Simulation summary

UAl (space group Cmcm), element: Al by r²SCAN, with a core hole => site-averaged aluminum 2p3/2 XPS binding energy calculated with a core hole 72.07 eV, maximum Al 2p3/2 BE difference between sites 0.00 eV